DFT results

Pca2_1 ZrO2 (001) slab in vacuum (6 cation layers), polar c axis, 1×2 cell, 2 OH⁻ on the P+ face and 2 H⁺ on the P− face, 2 Sm_Zr + 1 V_O per 53 Å² cell, Sm in the outermost cation layer of the P− face
functional: PBEsol on r²SCAN+rVV10 geometries
remark: the same calculation in r2SCAN+rVV10 missed its lab check; the doped film is only metastable with the dopants in the middle; includes a rearrangement of a face with the dopants in the middle
samarium segregation energy relative to the mid-slab position, negative values favorable: -0.366 eV per Sm